Simulation summary

1. ordered MoS0.5Se1.5 (P3m1), neutral F interstitial defect (F(i)), 24-atom supercell: LDA (remark: doubtful) net spin moment of the cell 0.000 μB, largest spin moment on one atom 0.000 μB
2. Li3OCl (Pm-3m), Te substituting for Cl, 1 in 8: PBE net spin moment of the cell 0.991 μB, largest spin moment on one atom 0.213 μB
3. Mg2GeSiN4 (Pc), C substituting for N (site 2 of 4), 1 in 16: revTPSS net spin moment of the cell 1 μB, largest spin moment on one atom 0.332 μB
4. HfN8Si5 (I-4), neutral N monovacancy (V(N)) (next to 3 Si), 28-atom supercell: PBE net spin moment of the cell 1 μB, largest spin moment on one atom 0.075 μB
5. S (elemental sulfur) (P3_221), substitutional Sb (Sb(S)), 1/27 substitution: LDA net spin moment of the cell 1 μB, largest spin moment on one atom 0.280 μB
6. α-cristobalite-like carbon dioxide (P4_12_12), neutral C monovacancy (V(C)), 24-atom supercell: PBEsol net spin moment of the cell 3.999 μB, largest spin moment on one atom 0.483 μB
7. ordered Ga0.5Al0.5N (R3m), Sn replacing Ga (Sn(Ga)) (site 2 of 4), doped with 25% tin: LDA (remark: doubtful: the moment doesn't fit the electron count, so bands are partly filled on this k-mesh) net spin moment of the cell 0.654 μB, largest spin moment on one atom 0.291 μB
8. ordered Ge0.5Si2.5N4 (Pm), Se replacing N (Se(N)) (site 8 of 8), 1/16 substitution: LDA (remark: doubtful: the moment doesn't fit the electron count, so bands are partly filled on this k-mesh) net spin moment of the cell 0.834 μB, largest spin moment on one atom 0.187 μB
9. CrF3 (chromic fluoride) (R-3c), Co replacing Cr (Co(Cr)), 1/8 substitution: vdW-DF-C09 (remark: doubtful: the moment doesn't fit the electron count, so bands are partly filled on this k-mesh) net spin moment of the cell 23.62 μB, largest spin moment on one atom 2.752 μB
10. Mo3S6Se2W (P3m1), neutral S monovacancy (V(S)) (site 5 of 6), 36-atom supercell: PBE+D3(BJ) (remark: doubtful) net spin moment of the cell 0.103 μB, largest spin moment on one atom 0.028 μB
11. ordered AlP0.5As0.5 (R3m), Ge replacing P (Ge(P)), biaxially strained by +1.2% in the (0001) plane ({111} in cubic notation), substituted fraction 1/7: rSCAN (remark: doubtful) net spin moment of the cell 0.955 μB
12. Ge2N4Si (Pm), O replacing N (O(N)) (site 1 of 8), 1/16 substitution: SCAN net spin moment of the cell 1 μB, largest spin moment on one atom 0.301 μB
13. Ge3Si3N8 (R3), Sb substituting for Ge, 1 in 6: LDA (remark: doubtful) net spin moment of the cell 0.185 μB, largest spin moment on one atom 0.035 μB
14. HfZrBr8 (P2), S substituting for Br (site 2 of 4), 1 in 32: optB88-vdW net spin moment of the cell 1 μB, largest spin moment on one atom 0.766 μB
15. ScYAlN3 (P3m1), Cd substituting for Y, 1 in 4: AM05 (remark: doubtful) net spin moment of the cell 0.208 μB, largest spin moment on one atom 0.023 μB
16. Ge3N4 (trigermanium tetranitride) (I-43d), C replacing N (C(N)), doped with 6.25% carbon: PBEsol net spin moment of the cell 1 μB, largest spin moment on one atom 0.240 μB
17. ClMg2P (R3m), Se replacing Cl (Se(Cl)), (0001) biaxial strain ε∥ = +1.2% (ordered-cell indexing), 1 of 7 sublattice sites: PBEsol (remark: doubtful) net spin moment of the cell 0.000 μB, largest spin moment on one atom 0.000 μB
18. GaAlP2 (R3m), neutral Ga vacancy, 28-atom cell: LDA (remark: doubtful: the moment doesn't fit the electron count, so bands are partly filled on this k-mesh) net spin moment of the cell 1.198 μB, largest spin moment on one atom 0.154 μB
19. CuNiO4 (Imma), Ga replacing Ni (Ga(Ni)), 1/4 substitution: PBEsol net spin moment of the cell 1.468 μB, largest spin moment on one atom 0.140 μB
20. rhodochrosite (MnCO3) (R-3c), neutral C vacancy, 40-atom cell: r2SCAN+rVV10 net spin moment of the cell 2 μB, largest spin moment on one atom 4.265 μB
21. LaNb2O8Y (C2), Sn replacing Nb (Sn(Nb)) (site 2 of 2), 1/4 substitution: PBE net spin moment of the cell 1 μB, largest spin moment on one atom 0.266 μB
22. Cd6SSe5 (Cm), neutral Cd monovacancy (V(Cd)) (site 4 of 6), 24-atom supercell: PBEsol (remark: doubtful: it relaxed to a cell whose proportions differ from the given one's by over 8%) net spin moment of the cell 0.540 μB, largest spin moment on one atom 0.087 μB
23. β-Si3N4 (P63/m), Ge substituting for N (site 1 of 2), 1 in 16: PBEsol (remark: doubtful) net spin moment of the cell 0.500 μB, largest spin moment on one atom 0.156 μB
24. Cs2F6MgZn (Fm-3m), Cu replacing Zn (Cu(Zn)), 1/4 substitution: PBEsol net spin moment of the cell 1 μB, largest spin moment on one atom 0.728 μB
25. GeN4Si2 (P2_1/m), Se replacing N (Se(N)) (site 3 of 4), 1/16 substitution: PBE+D3(BJ) net spin moment of the cell 0.999 μB, largest spin moment on one atom 0.365 μB
26. CuFeO6Ti2 (R3), neutral Ti monovacancy (V(Ti)) (site 1 of 2), 40-atom supercell: PBEsol (remark: doubtful) net spin moment of the cell 16 μB
27. SrAu2Se4 (I41/a), neutral Se-on-Au antisite, 28-atom cell: LDA (remark: doubtful) net spin moment of the cell 0.429 μB, largest spin moment on one atom 0.080 μB
28. CInSSc (P3m1), neutral C monovacancy (V(C)), 36-atom supercell: AM05 (remark: doubtful) net spin moment of the cell 0.233 μB, largest spin moment on one atom 0.051 μB
29. MgS4SeZn4 (Cm), P replacing S (P(S)) (site 2 of 4), 1/12 substitution: PBEsol (remark: doubtful) net spin moment of the cell 0.370 μB, largest spin moment on one atom 0.066 μB
30. w-BN (P63mc), Zn substituting for B, 1 in 24: PBE (remark: doubtful) net spin moment of the cell 0.333 μB, largest spin moment on one atom 0.038 μB
31. GaInSeTe (P-6m2), Bi replacing Se (Bi(Se)), doped with 12.5% bismuth: PBE+D3 (remark: doubtful: the moment doesn't fit the electron count, so bands are partly filled on this k-mesh) net spin moment of the cell 0.774 μB, largest spin moment on one atom 0.196 μB
32. cubic strontium titanium oxide, Ta replacing Ti (Ta(Ti)), 1/7 substitution: PBE+U (remark: doubtful) net spin moment of the cell 0.262 μB, largest spin moment on one atom 0.041 μB